An Ag atom occupying a Cu lattice site (Ag_Cu) (5-fold site) in α-Cu₃O₈V₂ (1 out of 6) was studied in GW (G0W0@r²SCAN), where its computed E_gap (HOMO-LUMO) equals 1.378 eV.
Within r²SCAN, HfMoN₂ (112̄0) (P6̄m2) (7.3 Å thin film) is found to have an electronic density of states near the Fermi level (within about 0.2 eV) of 0.548 states/eV per atom.
A B atom occupying a Be lattice site (BBe) in BeH₂O₂ (P2₁2₁2₁) (1 out of 8) was studied in MGGAC, where its computed width of the largest electronic gap close to E_F equals 5.854 eV and its computed E_gap (HOMO-LUMO) equals 0.000 eV.
Au₄In₃Sb₂Sn₃ (Cm) was studied in r²SCAN+SOC, where its electronic density of states near the Fermi level (within about 0.4 eV) equals 0.377 states/eV per atom.
GeMg₈Si₃ (Pm3̄m) was studied in vdW-DF, where its formation energy per atom equals -0.23 eV atom⁻¹.
Si substituting for Ga in Pt2AgGa (P4/mmm) (1 in 8) was studied in r²SCAN, where its substitution energy equals 0.11 eV.
Se₂Te₂TiZr (P2/m) was studied in DFT-LDA (remark: doubtful: it includes the strain energy of another functional's geometry), where its formation energy per atom equals -0.99 eV atom⁻¹.
AgSnBi (I4mm) was studied in DFT-LDA, where its electronic density of states near the Fermi level (within about 0.2 eV) equals 0.418 states/eV per atom and its mean Fermi speed equals 8.879 10⁵ m/s.
AgCuHgSe₄Si (I4̄) was studied in HSE, where its computed width of the largest electronic gap close to E_F equals 0.924 eV and its computed E_gap (HOMO-LUMO) equals 0.924 eV.
A Si atom occupying an As lattice site (SiAs) in Al₄AsP₃ (P3m1) (1 out of 4) was studied in WC (remark: doubtful: the moment doesn't fit the electron count, so bands are partly filled on this k-mesh), where its total spin magnetic moment of the cell equals 0.556 μ_B and its maximum spin magnetic moment on a single atom equals 0.203 μ_B.
AuKSe (Cmcm) was studied in r²SCAN+rVV10, where its computed width of the largest electronic gap close to E_F equals 2.186 eV and its computed E_gap (HOMO-LUMO) equals 2.186 eV.
TiZn₆ (0001) (R3̄m) (20.7 Å thin film) was studied in r²SCAN, where its electron work function equals 3.90 eV.
Al substituting for Si in Ag3SiTe4 (I-42m) (1 in 5) was studied in vdW-DF2 (remark: doubtful: it includes the strain energy of another functional's geometry), where its substitution energy equals -1.23 eV.
Au₄YZn₃ (101̄0) (R3̄m) (3.8 Å thin film) was studied in HSE (remark: doubtful: it includes the strain energy of another functional's geometry), where its surface energy σ equals 1.02 J m⁻².
CaRuO3 (R-3c) was studied in GGA-PBEsol, where its lowest Γ-point phonon frequency excluding acoustic modes (imaginary reported as negative) equals 64.86 cm-1.
Within r²SCAN, Co₃Fe₃Mn (Fmm2) (remark: doubtful) is found to have a bulk modulus of 161 GPa.